1. α-cristobalite SiO₂(101) surface with 4.9 single silanol groups per nm², band of the symmetric Ru-C stretch of CH bonded to two C and Ru (one mode per cell) at the reacting site before the step O-Ru(C5H5)* + HCOOH → O-Ru(O2CH)* + CpH (earlier: RuCp2 binds at O-H and loses Cp as CpH), 1.6 nm² supercell: DFT-PBEsol average length of the stretching bonds 2.103 Å